{"compound": "isolated slab with 5 metal-atom layers built from bulk P21/c HfO2 in the (-111) orientation", "system": "with 4 NH in place of 4 O per face in a 44 Å² surface unit cell", "method": "r2SCAN+rVV10", "remark": "not checked against measurements; sensitive to the arrangement of H; the k-mesh can miss a band edge", "ionisation energy (mean of both faces) [eV]": 4.81, "electron affinity χ (two-surface average) [eV]": 0.96, "theoretical Eg (counting any surface states) [eV]": 3.85}